Simulation summary

transition-state theory on r2SCAN+rVV10 predicts that the reaction [C5HF6O2]* + Ru(tmm)(CO)3 → [C5HF6O2]Ru(tmm)(CO)2* + CO (Ru(tmm)(CO)3 = tricarbonyl(trimethylenemethane)ruthenium) at a full inhibitor layer of hexafluoroacetylacetone (enol) (bound by Hhfac → C5HO2F6* + ½ H2; 2.7 per nm²) on bare Cu(111) slab (1.48 nm² cell, gas at 10 Pa) (remark: not checked against measurements; an unconfirmed saddle; with estimated vibrations) has a Arrhenius activation energy of the reaction from the adsorbed state (250 °C) of 2.38 eV, a log10 of the prefactor of the reaction from the adsorbed state in s⁻¹ (250 °C) of 13.0, a log10 of the rate constant of the reaction from the adsorbed state in s⁻¹ (250 °C) of -9.9, a log10 of the reverse rate constant in s⁻¹ (250 °C) of 8.5 and a log10 of the reaction probability per collision (250 °C) of -24.1.